Simulation summary

AlInAs2(100) (P-4m2) [zincblende (110)] deposited on ZrO2(110) (Fm-3m)
functional: r2SCAN+rVV10 with HSE06 band edges
valence band offset ΔE_v (positive if lower in ZrO2): 3.56 eV
conduction band offset ΔE_c (positive if lower in ZrO2): -0.0404 eV

tetragonal Ti3V5C3 (titanium vanadium carbide) (space group P4/mmm)
functional: r²SCAN
E_f: -0.5 eV atom⁻¹